## BaGa2Se4 (space group Cccm), electrons
HSE06 + spin-orbit coupling results
largest ratio of power factor to scattering time at 900 K with a thermopower of at least 100 μV/K in magnitude: 21 ×10¹⁰ W/(m K² s)

## columbite-type ZnV2O6, p-type conduction
HSE06 + spin-orbit coupling results
maximum power factor divided by relaxation time at 300 K: 19 ×10¹⁰ W/(m K² s)
maximum power factor divided by relaxation time at 600 K: 31 ×10¹⁰ W/(m K² s)
maximum power factor divided by relaxation time at 900 K: 34 ×10¹⁰ W/(m K² s)

## Al4 O7 Zn1 (space group C2/c, #15), p-type conduction
HSE06 + spin-orbit coupling results
remark: The holes are so heavy that they may hop rather than move in bands, which the calculation assumes
maximum power factor divided by relaxation time at 300 K: 7.8 ×10¹⁰ W/(m K² s)

## TiPtSi (space group F-43m), electrons
HSE06 + spin-orbit coupling results
maximum power factor divided by relaxation time at 300 K: 12 ×10¹⁰ W/(m K² s)
maximum power factor divided by relaxation time at 600 K: 45 ×10¹⁰ W/(m K² s)
maximum power factor divided by relaxation time at 900 K: 80 ×10¹⁰ W/(m K² s)

## C4H2KN3O (space group P21/c, #14), p-type conduction
HSE06 + spin-orbit coupling results
remark: The holes are so heavy that they may hop rather than move in bands, which the calculation assumes
maximum power factor divided by relaxation time at 300 K: 3.2 ×10¹⁰ W/(m K² s)
maximum power factor divided by relaxation time at 600 K: 2.0 ×10¹⁰ W/(m K² s)
maximum power factor divided by relaxation time at 900 K: 1.4 ×10¹⁰ W/(m K² s)

## Mo1 S6 W2 (space group P3m1, #156), p-type conduction
r2SCAN + spin-orbit coupling results
remark: The undoped crystal's own electrons and holes change the coefficient by 10 μV/K or more up to 10¹⁸ per cm³ at 900 K, and the second set's often at heavier doping and lower temperature too. Those values hang on the gap, and on giving electrons and holes the same relaxation time. r2SCAN usually makes a gap too narrow. HSE06 gives these bands a gap of 1.35 eV
largest ratio of power factor to scattering time at 300 K with a thermopower of at least 100 μV/K in magnitude: 2.9 ×10¹⁰ W/(m K² s)
largest ratio of power factor to scattering time at 600 K with a thermopower of at least 100 μV/K in magnitude: 6.7 ×10¹⁰ W/(m K² s)
largest ratio of power factor to scattering time at 900 K with a thermopower of at least 100 μV/K in magnitude: 23 ×10¹⁰ W/(m K² s)

## O3 Rb1 V1 (space group Pbcm, #57), p-type conduction
HSE06 + spin-orbit coupling results
remark: The holes are so heavy that they may hop rather than move in bands, which the calculation assumes
maximum power factor divided by relaxation time at 300 K: 20 ×10¹⁰ W/(m K² s)
maximum power factor divided by relaxation time at 600 K: 28 ×10¹⁰ W/(m K² s)
maximum power factor divided by relaxation time at 900 K: 29 ×10¹⁰ W/(m K² s)

## Li1 P1 (space group P21/c, #14), mobile electrons
HSE06 + spin-orbit coupling results
maximum power factor divided by relaxation time at 300 K: 7.8 ×10¹⁰ W/(m K² s)
maximum power factor divided by relaxation time at 600 K: 24 ×10¹⁰ W/(m K² s)
maximum power factor divided by relaxation time at 900 K: 41 ×10¹⁰ W/(m K² s)

## Cd5TeSe4 (space group P3m1), electrons
HSE06 + spin-orbit coupling results
largest ratio of power factor to scattering time at 900 K with a thermopower of at least 100 μV/K in magnitude: 4.8 ×10¹⁰ W/(m K² s)

## GaSbS3 (space group Pnma), electrons
r2SCAN + spin-orbit coupling results
largest ratio of power factor to scattering time at 600 K with a thermopower of at least 100 μV/K in magnitude: 11 ×10¹⁰ W/(m K² s)

## Au3 P7 Sn1 (space group P21/m, #11), mobile electrons
r2SCAN + spin-orbit coupling results
remark: The undoped crystal's own electrons and holes change the coefficient by 10 μV/K or more up to 10¹⁸ per cm³ at 300 K, up to 10¹⁹ at 600 K and up to 10²⁰ at 900 K, and the second set's often at heavier doping and lower temperature too. Those values hang on the gap, and on giving electrons and holes the same relaxation time. r2SCAN usually makes a gap too narrow. HSE06 gives these bands a gap of 0.47 eV
maximum power factor divided by relaxation time at 300 K: 6.3 ×10¹⁰ W/(m K² s)
maximum power factor divided by relaxation time at 600 K: 19 ×10¹⁰ W/(m K² s)
maximum power factor divided by relaxation time at 900 K: 34 ×10¹⁰ W/(m K² s)

## Mo2 Se4 Te2 W1 (space group P3m1, #156), p-type conduction
r2SCAN + spin-orbit coupling results
remark: The undoped crystal's own electrons and holes change the coefficient by 10 μV/K or more up to 10¹⁹ per cm³ at 600 K and up to 10²⁰ at 900 K, and the second set's often at heavier doping and lower temperature too. Those values, of which some even have their sign reversed, hang on the gap, and on giving electrons and holes the same relaxation time. r2SCAN usually makes a gap too narrow. HSE06 gives these bands a gap of 0.69 eV
maximum power factor divided by relaxation time at 300 K: 10 ×10¹⁰ W/(m K² s)
maximum power factor divided by relaxation time at 600 K: 16 ×10¹⁰ W/(m K² s)
maximum power factor divided by relaxation time at 900 K: 20 ×10¹⁰ W/(m K² s)